CuMnO2 [C2/m], +5.4% shear strain between [001] and [010] / GGA-PBE (remark: not the ground state) / net magnetic moment μ: 1.00 μ_B/atom
HfVSi4 [Amm2] / GGA-PBEsol / atomic volume: 14.4 A^3/atom
GaNi3 [Pm-3m] / GGA-PBEsol / net magnetic moment μ: 0.18 μ_B/atom [experimental value: GaNi3 (Pm-3m): saturation moment per atom 0.122 μB (doped with 1 at.% Fe; printed per Fe atom, magnetization)]
barium strontium titanium oxide BaSrTi₂O₆ [Pm], P = 1.5 GPa / GGA-PBEsol (remark: doubtful) / hole effective mass (harmonic mean over directions): 1.163 m0